At the r2SCAN level, zinc-blende GaSb [F-43m] (+2.4% shear strain between [001] and [110]) shows an average distance from each atom to its closest neighbor of 2.642 angstrom, a shortest Sb–neighbor distance in the first coordination shell of 2.642 angstrom and a maximum first-shell bond length around antimony of 2.669 angstrom.

According to mTASK, GaN (gallium nitride) ([0001], [1-100] shear strain component = +1.5%) has a computed min. direct gap of 2.795 eV. In the lab, unstrained GaN (hexagonal, P63mc) shows a band gap of 3.44 eV (298 K).

According to MGGAC, NaCdSb [P63/mmc] has an electron band mass of 0.11 m0.

At the EAM (force field) level, PdNi2Al [P4/mmm] (-0.5% uniaxial strain along [001]) shows a lowest optical phonon frequency at Γ (imaginary shown as negative) of 125.3 cm-1.